At the DFT-PBEsol level, Ti2SnSiO8 (space group I-4m2) shows a mean electronic relative permittivity of 6.315, a long-wavelength refractive index (mean over directions) of 2.513 and a birefringence (extraordinary less ordinary index) of 0.040.
At the PBE+D3(BJ) level, a Br-for-Se substitution (Br_Se) in TiSSe (space group P-6m2) (1 out of 8) shows a lattice constant a of 3.372 Å, a lattice constant c of 12.03 Å, a mean distance from the doped site to its 3 nearest neighbours of 2.631 Å and a change in volume per atom of 0.456 %.
At the PBE+D3(BJ) level, a two-dimensional crystal of rhombohedral WS2 (5-layer-thick film) shows a cleavage energy of 0.6 J/m².
According to DFT-PBE, a (100)-oriented surface of Hg3In (space group Pmmn) (8.5 Å thick film) has a surface energy of 0.2 J/m².
According to DFT-r2SCAN, a neutral Sb-on-Co antisite in CoSb3 (space group Im-3) (32-atom cell, Sb-rich) has a formation energy of 3.2 eV.
According to rev-vdW-DF2, a (010)-oriented surface of Y3Ru (space group Pnma) (9.1 Å thick film) has a work function of 2.9 eV.
At the WC level, a (11-20)-oriented surface of Ti3NbN4 (space group R-3m) (7.4 Å thick film) shows a work function of 3.0 eV.
At the DFT-PBEsol level, a neutral Nb antisite on the Si site (Nb_Si) (site 2 of 2) in ScSi2NbO8 (space group I-4m2) (calculated in a cell of 36 atoms) shows a largest spin moment on one atom of 0.242 μB.
At the HSE06@PBE level, a (11-20)-oriented surface of MgSnSSe (space group R3m) (3.9 Å thick film) shows an electron affinity of 2.7 eV.
At the rev-vdW-DF2 level, W substituting for Zr in Hf2Zr2CN3 (space group R-3m) (1 in 8) shows a density of states within about 0.4 eV of the Fermi level of 0.259 states/eV per atom.
At the DFT-PBE level, a neutral Na vacancy (V_Na) (site 2 of 2) in Na5C3N6 (space group Im-3m) (calculated in a cell of 28 atoms) (remark: doubtful: the average over energy may be far from the value at the Fermi level itself, and can even change the other way) shows a density of states within about 0.4 eV of the Fermi level of 0.507 states/eV per atom.
According to DFT-PBEsol, ordered InSb0.5As0.5 (space group P-4m2) (remark: doubtful: the k-mesh, or the interpolation on it, may be too coarse) has a shear modulus (Hill average) of 18.60 GPa, a Young's modulus (Hill average) of 49.47 GPa, a Poisson's ratio (Hill average) of 0.330, a longitudinal speed of sound in a polycrystal of 3.606 km/s, a transverse speed of sound in a polycrystal of 1.816 km/s and an elastic Debye temperature of 192.2 K.
At the DFT (LDA) level, a (100)-oriented surface of MgSb2 (space group P2_1/m) (9.1 Å thick film) shows a density of states within about 0.2 eV of the Fermi level of 0.439 states/eV per atom.
At the DFT-PBE level, Na6AuCuO4 (space group Cmmm) shows a shear modulus (Hill average) of 15.49 GPa and a Young's modulus (Hill average) of 41.05 GPa.
According to PET-OMat-S (machine-learned potential), a (11-20)-oriented surface of MgSiAs2 (space group P3m1) (10.1 Å thick film) has a surface energy of 0.2 J/m².
According to DFT-PBEsol, ScInGaAlS6 (space group Cm) has a hole mass (harmonic mean over directions) of 0.584 m_e.